DFT results

At the r2SCAN+rVV10 level, SmRb3Sb2 (Ia-3) (remark: 4f moments left out) shows a magnetic moment per atom of 0.00 Bohr magnetons per atom. According to r2SCAN, SrSb2Te4 (P21/m) has a ρ_calc of 5.11 g/cm^3, a formation energy with respect to competing phases of 73 meV per atom and an E_coh of 2.88 eV per atom.